Simulation summary

| Formula | Space group | Functional | Result |
|---|---|---|---|
| rhombohedral Fe₈Nb₃Sc | #160 | DFT-r2SCAN | formation enthalpy -0.1 eV per atom |
| Hf3Mn3C | Fd-3m | DFT-r2SCAN | elastic shear modulus 100 GPa; modulus of elasticity 235 GPa |